DFT results

We ran DFT-PBEsol on NaBaZrBiO6 (F-43m, No. 216) and found that its formation energy is -2.23 eV per atom.
We ran DFT-PBE on Mn2Ni3Zn (P4/mmm, No. 123) and found that its DOS near EF (about ±0.4 eV) is 0.673 states/eV per atom, its spin polarisation in the vicinity of the Fermi level is -27.10 % and its maximum local spin moment is 3.418 Bohr magnetons.
We ran PET-OMAD-S (machine-learned potential) on Ti3Al3C5 (P63/mmc, No. 194) and found that its V/N is 10.5 Å^3/atom.
When AgRu (P-6m2, No. 187) is calculated with DFT-PBEsol, the D_calc is 11.64 g/cm³, the mean NN distance is 2.699 Å, the cell length a is 2.699 Å, the cell parameter along the c axis is 4.727 Å and the average distance from the Ru site to its 12 nearest neighbors is 2.765 Å.